Simulation summary

GGA-PBEsol gives nitrogen at the Σ17 (530) symmetric grain boundary with tilt axis [001] in body-centred cubic molybdenum (with 1.15 solute atoms per square nanometre) (remark: the same calculation in r2SCAN missed its lab check) a segregation energy at the most favorable segregation site, referenced to the lowest-energy bulk Mo site (negative means segregation is favorable) of -1.89 eV.